Computed values

4L-MoS₂ (AbA BcB AbA BaB) (stacking order: bottom → top, anions: uppercase) was studied in HSE06 on r2SCAN+rVV10 geometries (remark: not checked against measurements), where its valence band maximum relative to the vacuum above (at Γ) equals -5.756 eV, its share of the valence band maximum on layer 1 from the bottom equals 12 %, its share of the valence band maximum on layer 2 from the bottom equals 47 %, its share of the valence band maximum on layer 3 from the bottom equals 34 %, its share of the valence band maximum on layer 4 from the bottom equals 6 % and its conduction band minimum relative to the vacuum above (at K) equals -4.216 eV.

a 5-layer stack of WS2 in AbA BcB CbC AcA CbC stacking (stacking order: bottom → top, anions: uppercase) was studied in rev-vdW-DF2 with spin-orbit coupling (remark: not checked against measurements), where its valence band maximum relative to the vacuum above (at Γ) equals -5.374 eV, its share of the valence band maximum on layer 1 from the bottom equals 6 %, its share of the valence band maximum on layer 2 from the bottom equals 29 %, its share of the valence band maximum on layer 3 from the bottom equals 39 %, its share of the valence band maximum on layer 4 from the bottom equals 22 % and its share of the valence band maximum on layer 5 from the bottom equals 5 %.

Within r²SCAN, an In₂S₃ monolayer (α-In₂Se₃ prototype) (relaxed from a polar start, fourfold metal below and sixfold above) (remark: not checked against measurements; another form is lower than the polar one) is found to have a valence band maximum relative to the vacuum above of -7.408 eV and a conduction band minimum relative to the vacuum above of -5.792 eV.

Within optB86b-vdW, a 5-layer stack of WSe2 in AbA BcB CbC AcA CbC stacking (stacking order: bottom → top, anions: uppercase) (remark: not checked against measurements) is found to have a valence band maximum relative to the vacuum above of -5.065 eV and a conduction band minimum relative to the vacuum above of -3.989 eV.

Within rev-vdW-DF2, a 4-layer stack of GaSe in AbbA BccB CaaC AbbA stacking (sites lettered from the bottom, anions in capitals) (remark: not checked against measurements) is found to have a valence band maximum relative to the vacuum above of -5.459 eV and a conduction band minimum relative to the vacuum above of -4.439 eV.

a 4-layer stack of BN in Ab Bc Ca Bc stacking (stacking order: bottom → top, anions: uppercase) was studied in optB86b-vdW (remark: not checked against measurements), where its valence band maximum relative to the vacuum above equals -5.862 eV and its conduction band minimum relative to the vacuum above equals -1.704 eV.

a stack of MoS2, MoS2 and WS2 (bottom to top) in AbA CaC BcB stacking (stacking listed bottom to top, anions in uppercase, layers strained to a common in-plane lattice constant) was studied in LDA (remark: not checked against measurements), where its valence band maximum relative to the vacuum above equals -5.337 eV and its conduction band minimum relative to the vacuum above equals -4.337 eV.

a stack of α-In2Se3-type Ga2Se3 (fourfold side down), α-In2Se3-type Ga2Se3 (fourfold side down) and α-In2Se3-type Ga2Se3 (fourfold side up) (bottom to top) in AbBcA BcCaB CbAaC stacking (stacking order: bottom → top, anions: uppercase) was studied in rev-vdW-DF2 (remark: not checked against measurements; rough, as the gap is nearly or fully closed), where its valence band maximum relative to the vacuum above equals -4.999 eV and its conduction band minimum relative to the vacuum above equals -4.952 eV.

Within rev-vdW-DF2, a stack of α-In2Se3 (fourfold side down), α-In2Se3 (fourfold side down) and α-In2Se3 (fourfold side up) (bottom to top) in AbBcA BcCaB CbAaC stacking (stacking order: bottom → top, anions: uppercase) (remark: not checked against measurements; rough, as the gap is nearly or fully closed) is found to have a valence band maximum relative to the vacuum above of -5.207 eV and a conduction band minimum relative to the vacuum above of -5.280 eV.